Calculated properties

According to r2SCAN, BiAlRhO6 (space group P-31c) has a states at the Fermi level of 0.27 per eV per atom.
According to r²SCAN+rVV10, BiTl$_2$AsTe$_4$ (space group P2/m, #10) has an energy above hull of 27 meV/atom, a cohesive energy of 2.76 eV/atom, a density of 7.67 g/cm³ and a formation energy with spin-orbit coupling of -0.163 eV/atom.
At the r2SCAN level, Pd$_5$Mn$_3$ (space group P4/mmm, #123) shows an electrons per atom (filled shells, Mn 3d) of 5.4, a band centre from the Fermi level (filled shells, Mn 3d) of -3.40 eV, an electrons per atom (filled shells, Pd 4d) of 9.4 and a band centre from the Fermi level (filled shells, Pd 4d) of -2.99 eV.
According to r²SCAN+rVV10 shifted to the HSE06 gap, Li$_3$RbTe$_2$ (space group C2/m, #12) has a refractive index at long wavelengths of 2.13, an electronic permittivity of 4.55, a refractive index at 589 nm of 2.26, a birefringence at long wavelengths of 0.014, a birefringence at 589 nm of 0.021 and a Abbe number of 12.
According to r2SCAN, YScO$_4$ (space group Cm, #8) has a gap slope with pressure of 16.5 meV/GPa, a calculated gap slope with log volume of -2.82 eV, a calculated least direct gap slope with log volume of -3.17 eV and a hydrostatic bulk modulus of 171 GPa.
At the r2SCAN level, NbRhSr$_4$O$_8$ (space group Cmmm, #65) shows a distance to the next valence band of 0.05 eV.
According to r2SCAN, InTlRh$_2$Li$_4$ (space group P$\bar{4}$m2, #115) has an absorption of a small sphere in water (400 to 700 nm) of 28 μm²/μm³ and an absorption of a small sphere in water (700 to 1350 nm) of 4.8 μm²/μm³.
According to r2SCAN, La4Ni3RuSi4 (space group P-4m2) has a log moment slope with log volume of 0.44 and a hydrostatic bulk modulus of 48.3 GPa.